First-principles data

Within DFT-r2SCAN, WPtNi6 in P4/mmm is found to have an energy of formation of -0.04 eV/atom.
Within DFT (LDA), CdIrNiGa in F-43m is found to have a volume of 14.0 Å³/atom.